DFT results

α-cristobalite SiO2(101) with 4.9 Si-H per nm², etch step (*O)3SiH + HCl(g) → (*O)2SiHCl + *OH (HCl breaking the Si-O back bond), computational cell spanning 1.63 nm² in the surface plane
functional: HSE06-D3(BJ)//r2SCAN+rVV10 with a CCSD(T) cluster correction
remark: not checked against measurements
adsorption energy before reaction (negative if bound): -0.25 eV
reaction energy (from the separated reactants to the product): 0.79 eV

Si(111), with one H on each top Si atom, etch step (*Si)3SiF + H2O(g) → (*Si)2SiF(OH) + *SiH (H2O breaking the Si-Si back bond), 1.15 nm² cell
functional: HSE06-D3(BJ)//r2SCAN+rVV10
remark: not checked against measurements
adsorption energy before reaction (negative if bound): -0.21 eV
reaction energy (from the separated reactants to the product): -0.09 eV

pristine (110) facet of InP, reaction SiH4(g) → SiH3* + H* (dissociative adsorption; SiH3 goes to the P atom and H to the In atom) at two bonded surface atoms (bare In and bare P), calculated in a cell of 1.47 square nanometers
functional: HSE06-D3(BJ)//r2SCAN+rVV10
remark: not checked against measurements
adsorption energy before reaction (negative if bound): -0.45 eV
reaction energy (from the separated reactants to the product): -0.89 eV

β-Si₃N₄(0001) with NH₂ and NH coverages of 6.0 and 6.0 nm⁻², etch step (*N)2(*NH)Si(CF3) + HF(g) → (*N)2SiF(CF3) + *NH2 (HF breaking the Si-N back bond (to *NH)), computational cell spanning 1.50 nm² in the surface plane
functional: rev-vdW-DF2//r2SCAN+rVV10
remark: not checked against measurements
adsorption energy before reaction (negative if bound): -0.65 eV
reaction energy (from the separated reactants to the product): 1.24 eV